formula, symmetry, case, theory, remark, result, experiment
Cs4ZnAs2, R-3m, -, DFT-PBEsol, doubtful, "relative permittivity εr (electronic contribution, averaged over directions) 5.447; mean long-wavelength refractive index 2.334", -
Cs₂Mg₃SiAs₄, C222, -, DFT-PBEsol, doubtful, "relative permittivity εr (electronic contribution, averaged over directions) 7.564; mean long-wavelength refractive index 2.750", -
CuAlSe₂, P6₃/mmc, -, r2SCAN+D3(BJ)-ATM, -, "relative permittivity εr (electronic contribution, averaged over directions) 6.908; mean long-wavelength refractive index 2.628", "CuAlSe2 (I-42d): electronic permittivity = 6.3 (298 K, from refractive index squared); CuAlSe2 (chalcopyrite, I-42d): refractive index = 2.6"
RbKAu₄P₂, I-4, -, DFT-r2SCAN, doubtful, "relative permittivity εr (electronic contribution, averaged over directions) 9.711; mean long-wavelength refractive index 3.116", -
Ba3GeS5, P-43m, -, r2SCAN+D3(BJ), -, "relative permittivity εr (electronic contribution, averaged over directions) 4.364; mean long-wavelength refractive index 2.089; birefringence Δn (ne − no) 0.000", -
Ba₂AgAuO₄, C2/m, -, DFT-PBEsol, doubtful, "relative permittivity εr (electronic contribution, averaged over directions) 6.040; mean long-wavelength refractive index 2.458", -
SbGaSO₆, P312, -, DFT-PBEsol, -, "relative permittivity εr (electronic contribution, averaged over directions) 5.899; mean long-wavelength refractive index 2.429", -
Fr₂AgInCl₆, Fm-3m, -, r2SCAN+D3(BJ), -, "relative permittivity εr (electronic contribution, averaged over directions) 3.494; mean long-wavelength refractive index 1.869; birefringence Δn (ne − no) 0.000", -
CdZn₄S₃Se₂, R3m, keeping the MgZn₄S₃Se₂ lattice, DFT-PBEsol, doubtful, "relative permittivity εr (electronic contribution, averaged over directions) 6.646; mean long-wavelength refractive index 2.578", -
Ca₂TeF₂, Fmmm, -, DFT-r2SCAN, -, "relative permittivity εr (electronic contribution, averaged over directions) 4.564; mean long-wavelength refractive index 2.136", -
Li₂PdH₄, I4/mmm, -, EV93, -, "relative permittivity εr (electronic contribution, averaged over directions) 4.315; mean long-wavelength refractive index 2.077", -
Na₂AgScCl₆, R-3, -, DFT-r2SCAN, -, "relative permittivity εr (electronic contribution, averaged over directions) 3.140; mean long-wavelength refractive index 1.772; birefringence Δn (ne − no) 0.028", -
MgO, Fm-3m, -, DFT (LDA), -, "relative permittivity εr (electronic contribution, averaged over directions) 3.098; mean long-wavelength refractive index 1.760; birefringence Δn (ne − no) 0.000", "electronic permittivity = 2.95 (square of refractive index), refractive index = 1.74 (periclase, visible light)"
Ca₂AlNbO₆, Fm-3m, -, DFT-PBEsol, -, "relative permittivity εr (electronic contribution, averaged over directions) 4.677; mean long-wavelength refractive index 2.163; birefringence Δn (ne − no) 0.000", -
MgZn₂SeTe₂, Imm2, -, DFT-PBEsol, doubtful, "relative permittivity εr (electronic contribution, averaged over directions) 7.427; mean long-wavelength refractive index 2.725", -
LiCaCl3, R3c, -, r2SCAN+D3(BJ)-ATM, -, "relative permittivity εr (electronic contribution, averaged over directions) 2.732; mean long-wavelength refractive index 1.653; birefringence Δn (ne − no) -0.004", -
Zn₄S₂SeTe, Pm, -1.6% axial strain in the [100] direction, r2SCAN+D3(BJ), -, "relative permittivity εr (electronic contribution, averaged over directions) 6.254; mean long-wavelength refractive index 2.501", -
ZnTiF₆, Fm-3m, -, DFT (LDA), -, "relative permittivity εr (electronic contribution, averaged over directions) 2.530; mean long-wavelength refractive index 1.591; birefringence Δn (ne − no) 0.000", -
Cs₅AuO₂Se, P4/mmm, -, DFT-PBEsol, doubtful, "relative permittivity εr (electronic contribution, averaged over directions) 3.718; mean long-wavelength refractive index 1.928", -
ilmenite MgTiO₃, -, +1% (11-20) biaxial strain, r2SCAN+D3(BJ)-ATM, -, "relative permittivity εr (electronic contribution, averaged over directions) 4.373; mean long-wavelength refractive index 2.091", "unstrained MgTiO3 (geikielite (hexagonal), R-3): refractive index = 2.19 (mean index)"
RhAl3S6, R-3, +1.6% uniaxial strain along [0001], DFT-PBEsol, doubtful, "relative permittivity εr (electronic contribution, averaged over directions) 11.42; mean long-wavelength refractive index 3.380", -
Mg₂AgInTe₄, I-42m, -, DFT-PBEsol, doubtful, "relative permittivity εr (electronic contribution, averaged over directions) 7.944; average κL at 300 K 2.825 W/m-K; in-plane (⊥ c) lattice thermal conductivity at 300 K 2.896 W/m-K; c-axis κ_lat at 300 K 2.682 W/m-K; lattice thermal conductivity (κxx + κyy + κzz)/3 at 300 K with one isotope per element 2.851 W/m-K; mean long-wavelength refractive index 2.818", -
Cu₂SnCl₆, R3, -, DFT-PBEsol, doubtful, "relative permittivity εr (electronic contribution, averaged over directions) 5.255; mean long-wavelength refractive index 2.292", -
BaSrBiInS5, Cmc21, -, DFT-r2SCAN, -, "relative permittivity εr (electronic contribution, averaged over directions) 6.221; mean long-wavelength refractive index 2.494", -